First-principles data

With r2SCAN, we obtain for an In atom (bonded to 5 O; 2.81 Å from the defect) at interstitial H (charge -1; as a hydroxyl; nearest metals Ga at 2.4 Å, In at 2.8 Å, In at 2.8 Å, Ga at 2.9 Å and Zn at 2.9 Å) in a-InGaZnO4 (low density, 5.53 g/cc) (remark: not checked against measurements; a learned potential made the glass; it may ionize in a larger cell; metals trap two of the electrons, and in HSE06 such forms are almost never as stable as charge +1; includes a lasting rearrangement of the glass; without the cell's charged background, about 0.2 eV higher per unit of positive charge; with the core hole its sign may differ) an initial-state In 1s binding-energy shift (relative to its element's mean in the defect-free film) of 0.14 eV and an initial-state In 1s binding-energy shift (relative to the same atom without the defect) of 0.17 eV.